Simulation summary

At the PET-OMat-S (machine-learned potential) level, CoLiSnTi (space group F-43m, No. 216) shows a lowest Γ-point phonon frequency excluding acoustic modes (imaginary reported as negative) of 197.1 1/cm. At the HSE06+D3(BJ) level, C9H6FeO8 (space group P-1, No. 2) shows a calculated E_g (direct) of 3.674 eV. According to DFT-LDA, H6K2LiMn (space group P-3m1, No. 164) has a bulk modulus K of 20 GPa. At the SevenNet-0 (machine-learned potential) level, BaMn4O7 (space group P6_3/m, No. 176) (remark: not the ground state) shows an isotropic shear modulus μ (Hill approximation) of 28.71 GPa, a modulus of elasticity (Hill average) of 77.82 GPa, an elastic modulus C11 of 136.8 GPa, an elastic modulus C12 of 85.52 GPa, an elastic modulus C13 of 60.76 GPa and an elastic modulus C33 of 125.3 GPa. According to r2SCAN meta-GGA, Al3GaP4S12Se4 (space group P1) (+1% biaxial strain in the (001) plane, other dimensions held) has an electron effective mass of 0.91 m₀. According to MACE-MPA-0+D3(BJ) (machine-learned potential), I2Br (space group C2) (-1% uniaxial strain along [100]) has an atomic volume of 41.0 Å^3/atom. At the MS-B86bl level, Al3AuNi4 (space group P4/mmm, No. 123) shows a density of electronic states g(E) within roughly 0.2 eV on either side of the Fermi level of 0.551 states/eV per atom. According to HSE06+D3, Pt3S5Se5Zr2 (space group P3m1, No. 156) has an atomic volume of 21.8 Å^3/atom.